DFT results

formula & system & functional & remark & Arrhenius activation energy of molecular desorption (250 °C) [eV] & log10 of the prefactor of molecular desorption in s⁻¹ (250 °C) & log10 of the rate constant of molecular desorption in s⁻¹ (150 °C) & log10 of the rate constant of molecular desorption in s⁻¹ (250 °C) & log10 of the rate constant of molecular desorption in s⁻¹ (350 °C) & log10 of the rate constant of molecular desorption in s⁻¹ (450 °C) \\
\hline
OH-terminated amorphous SiO2 (4.1 OH nm⁻²) & NH3 adsorbed on a full inhibitor layer of acetic acid (bound by AcOH + OH* → C2H3O2* + H2O; 3.4 per nm²), slab cell with a surface area of 1.45 nm² & transition-state theory on r²SCAN+rVV10 & this method missed its lab check on layers' densities and losses; one patch of a glass that a learned potential made; the slab has a lower form & 0.43 & 15.6 & 10.4 & 11.4 & 12.1 & 12.6 \\